DFT results

formula & symmetry & case & method & remark & result & observed \\
\hline
aniline adsorbed on Si(111), with one CH3 on each top Si atom & - & coverage 0.87 × 10¹⁴ cm⁻², molecular state & r2SCAN+rVV10 & - & net charge of the adsorbed species by Bader partitioning 0.02 e; vacuum energy level shift on adsorption 0.27 eV & - \\
tetragonal copper dialuminide & I4/mcm & interstitial-interstitial N–O complex, θ-phase supercell with 96 lattice sites & PBEsol on rescaled r2SCAN geometries & not checked against measurements & Eb of the most stable configuration found (Eb > 0 for attraction) 0.180 eV & - \\
3C-carborundum & - & - & rev-vdW-DF2 & not checked against measurements & ΔEf -0.3 eV atom⁻¹ & formation enthalpy = -62.7 kJ/mol, or -0.325 eV/atom (3C, 298 K) \\
O-site Cl in amorphous In-Zn mixed oxide ([In]:[Zn] = 5:1) & - & - & DD-PBE0 & a learned potential made the glass; not checked against measurements; some sites trap no further electrons; some of its traps are shallow in r2SCAN, and may ionise in a larger cell & σ of ε(+1/-1) over sites 0.23 eV & - \\
thermal atomic layer deposition of Ru on Ru(0001) from Ru(Me-amd)2(CO)₂ and H₂O, with the metal precursor dosed first & - & doses: 10 Pa for 2 s then 100 Pa for 10 s, with 5 s purges, Me-amd: N,N'-dimethylacetamidinate & a mean-field microkinetic model on optB88-vdW//rev-vdW-DF2 (worse than guessing on published processes) & this model missed its lab check; the model has no sink for the precursor's carbon, so any that stays limits growth; self-limited growth & net Ru loading per cycle at T = 300 °C 3.1 atoms/nm²; net Ru loading per cycle at T = 400 °C 4.2 atoms/nm² & - \\
gas-phase reaction CF4 → CF3 + F & - & - & PBE0-D3(BJ) & - & molar enthalpy of reaction at 298 K 525.4 kJ/mol; entropy change on reaction at a temperature of 298 K and a pressure of 1 bar 162 J/(mol K) & - \\
I⁻ production by DEA to gas-phase SnFI₃ with SnFI₂ as the neutral fragment & - & - & PBE0-D3(BJ)//ωB97X-D3(BJ) & not checked against measurements & Eth (thermochemical, 0 K) -0.66 eV & - \\
clean α-Al₂O₃(0001) surface & - & Cl atom (bonded to Hf, and to Al of the surface; Cl-Hf 2.56 Å, Cl-surface Al 2.29 Å) of intact adsorbed HfCl4, coverage 0.73 × 10¹⁴ cm⁻² & HSE06 ΔSCF on r2SCAN+rVV10 geometries & its lab check passed, but had no case like this; at best metastable, as a reacted form is lower & EB(Cl 2p3/2) (adsorbate-free surface E_vac = 0, calibrated to one experimental line) 205.15 eV & - \\
clean a-InGaZnO₄ slab & - & surface O atom (bonded to 3 Zn, and to Si of the adsorbate; 1.6 Å below the adsorbate-free surface's top heavy atom) beside intact adsorbed SiHCl3, coverage 0.86 × 10¹⁴ cm⁻² & HSE06 ΔSCF on r2SCAN+rVV10 geometries & its lab check passed, but had no case like this; one small patch, and a learned potential made the glass; partly dissociated, with a bond stretched by over 18%; at best metastable, as a reacted form is lower & EB(O 1s) (adsorbate-free surface E_vac = 0, calibrated to one experimental line) 537.66 eV; EB(O 1s) − EB(substrate O 1s) 1.61 eV & - \\
Cl at an interstitial site in amorphous In-Zn oxide (In:Zn = 1:1 at. ratio) & - & at a site where it rests at charge -1 as a chloride ion, with Cl bonded to In at 2.59 Å, Zn at 2.73 Å, Zn at 2.74 Å, In at 2.85 Å, Fermi level at the conduction band minimum, against ½Cl2 & HSE06 hybrid DFT & a learned potential made the glass; not checked against measurements; one site in one model & E^f (q = -1) -0.53 eV & - \\
wurtzite ZnO(0001) with a bridging hydroxyl coverage of 5.6 OH/nm² & - & reaction O-H* + SnBr4 → O-SnBr3* + HBr (first ligand exchange), surface supercell of 1.08 nm² & rev-vdW-DF2//r2SCAN+rVV10 & not checked against measurements; the polar slab has an unscreened field & E_ads before reaction (negative = bound) -2.47 eV; reaction energy ΔE, separated reactants → separated products -0.06 eV; reaction energy for the lowest-energy site found, between separated reactants and separated products -1.05 eV; reaction energy from separated reactants to adsorbed products, before desorption -0.42 eV; E_des (product) 0.36 eV & - \\
HfF₄ (bulk) & C2/c & etch reaction HfF4(s) + 2 CO(g) → HfF4(CO)2(g) & HSE06-D3(BJ)//r2SCAN+rVV10 & only r2SCAN+rVV10 has a lab check's verdict & overall ΔE per removed atom 1.83 eV & - \\
Si–O bond cleavage in the silicon oxynitride cluster model Si(NHSiH₃)(OSiH₃)(OH)-OSiH₃ by HF together with H₃O⁺ in aqueous solution & - & 3 extra explicit H2O, [preassociated etchant] = 1 M, associative mechanism & ωB97M-V/C-PCM//B3LYP-D4 & this method missed its lab check & relative Gibbs energy of the pre-reactive complex (25 °C, separated reactants as zero) 16.1 kJ/mol; ΔG at 25 °C from the separated reactants to the first transition state (Si–F bond formation with hydrogen transfer) 25.0 kJ/mol; Gibbs free energy change for forming the intermediate adduct from the separated reactants at 25 °C -5.3 kJ/mol; Gibbs free energy of TS2 (Si–O bond cleavage with H transfer) relative to the separated reactants at 25 °C 23.8 kJ/mol; Gibbs energy ΔG of the post-reactive complex relative to the reactants at infinite separation (25 °C) 14.5 kJ/mol & - \\
the gas-phase dissociation SnHBr3⁻ → SnHBr2⁻ + Br & - & - & ωB97M-V//ωB97X-D3(BJ) & not checked against measurements & dissociation energy at 0 K 1.83 eV & - \\
amorphous oxide with a metal composition of In:Ga:Zn = 4:2:3 & - & hydroxyl's H at an O vacancy holding two H (charge +2) & HSE06 on r2SCAN geometries & such values missed their lab check, which had only other elements; a learned potential made the glass & ²H C_Q magnitude (mean of 6 sites) 0.242 MHz; ²H nuclear quadrupole coupling constant C_Q (absolute value, minimum over 6 sites) 0.124 MHz; unsigned quadrupolar coupling C_Q of the ²H nucleus, greatest value among 6 sites 0.292 MHz; variability (1 SD) in the magnitude of the ²H QCC (C_Q) across 6 sites 0.066 MHz & - \\
MeOH adsorbed on hydroxylated bixbyite In2O3(111), with 3.4 bridging OH per nm² & - & coverage 0.56 per nm², intact & r2SCAN+rVV10 & - & shortest bond length between an O atom of the adsorbate and an In atom of the surface 2.26 Å; shortest O-H···O hydrogen bond length, from the adsorbate's H to the acceptor 1.54 Å; largest O-H bond length change upon adsorption 0.059 Å; largest C-O bond length change upon adsorption 0.009 Å; largest C-H bond length change upon adsorption -0.002 Å & - \\